Calculated properties

| crystal | system | method | remark | result |
|---|---|---|---|---|
| CpH adsorbed on Si-terminated hexagonal MoSi2(10-11) | - | rev-vdW-DF2 | this method missed its lab check | energy of adsorption (negative = exothermic) -1.32 eV; E_f (vs. CH4(g), H2(g)) 4.68 eV |
| ethylenediamine adsorbed on α-cristobalite SiO2(101) with 4.9 single silanols per nm² | molecular adsorption, coverage 0.61 nm⁻² | rev-vdW-DF2//r2SCAN+rVV10 | the same calculation in r2SCAN+rVV10 missed its lab check | adsorption energy, defined as E(adsorbate/surface) − E(surface) − E(free adsorbate) -1.11 eV |
| CoCp(CO)2 adsorbed on Si(100)-(2×1), with one OH and one H on each dimer, and every OH on the same side of the row | molecular adsorption, coverage 0.85 nm⁻² | rev-vdW-DF2//r2SCAN+rVV10 | not checked against measurements | adsorption energy, defined as E(adsorbate/surface) − E(surface) − E(free adsorbate) -0.55 eV |
| CH3CH2CH3 on the Si-terminated (110) surface of Mo5Si3 | - | optB88-vdW//rev-vdW-DF2 | the same calculation in rev-vdW-DF2 missed its lab check | energy of adsorption (negative = exothermic) -0.41 eV; E_f (vs. CH4(g), H2(g)) 0.92 eV |
| ZrCp(NMe2)3 adsorbed on bare rutile TiO2(110) | coverage 0.87 per nm², intact | RPBE-D3//r2SCAN+rVV10 | not checked against measurements; depends on the slab's thickness; at best metastable, as a reacted form is lower in r2SCAN+rVV10 | adsorption energy, defined as E(adsorbate/surface) − E(surface) − E(free adsorbate) -1.46 eV |
| PCl3 adsorbed on Ru(0001)-(2×2)-O with 0.25 ML O in hcp hollows | molecular adsorption, coverage 0.99 nm⁻² | rev-vdW-DF2 | not checked against measurements; at best metastable, as a reacted form is lower in r2SCAN+rVV10 | adsorption energy, defined as E(adsorbate/surface) − E(surface) − E(free adsorbate) -1.76 eV |
| atomic chlorine adsorbed on molybdenum (110) with nitrogen preadsorbed at 8.0 atoms/nm² | 1.12 nm² surface supercell | rev-vdW-DF2 | this method missed its lab check on clean surfaces | energy of adsorption (negative = exothermic) -3.42 eV; change in adsorption energy relative to the clean surface (positive = weaker binding) 1.01 eV |
| Ti(NEt2)4 adsorbed on hydroxylated α-Al2O3(0001), with 15.3 bridging OH per nm² | molecular adsorption, coverage 0.73 nm⁻² | rev-vdW-DF2//r2SCAN+rVV10 | not checked against measurements | adsorption energy, defined as E(adsorbate/surface) − E(surface) − E(free adsorbate) -1.00 eV |